DFT results

HSE06 on r2SCAN+rVV10 geometries gives a substrate-free Hf0.5Zr0.5O2 film with a thickness of 6 cation layers, cut parallel to the (001) plane of the polar Pca21 crystal (polar axis: c, cation order: alternating Hf/Zr planes, cell: 1×2 (53 Å²), adsorbates per cell: 3 OH⁻ (positive face) and 3 H⁺ (negative face)) (remark: not checked against measurements; includes the effect of the field from its faces' net charge; rough, as the bare film leaves this phase) a H2O uptake energy of the bare film, normalised to the number of charge pairs placed on its faces (negative if favourable) of -1.201 eV. r2SCAN on r2SCAN+rVV10 geometries predicts that a free-standing (001) slab of tetragonal (P42/nmc) HfO2 with 6 cation layers (hkl in the 3.6 × 3.6 × 5.2 Å cell setting, O → 2 F substitution at a coverage of 1 per 25 Å² on each surface) (remark: not checked against measurements; the film left that phase as it relaxed, and what it became depends on the search; the bare film is only metastable) has a total-energy change per oxygen atom of the bare film replaced by 2 F, with uptake of HF and release of H2O (exothermic if negative) of -3.059 eV. HSE06 on r2SCAN+rVV10 geometries predicts that a substrate-free ZrO2 film with a thickness of 6 cation layers, cut parallel to the (001) plane of the polar Pca21 crystal (polar axis [001], 1 HCl added to each side of the 27 Å² surface cell, positive and negative refer to the as-cut polarization) (remark: not checked against measurements; the film left that phase as it relaxed, and what it became depends on the search; rough, as the bare film leaves this phase) has an average adsorption energy E_ads per HCl molecule, referenced to the clean slab (negative if favourable) of -1.771 eV.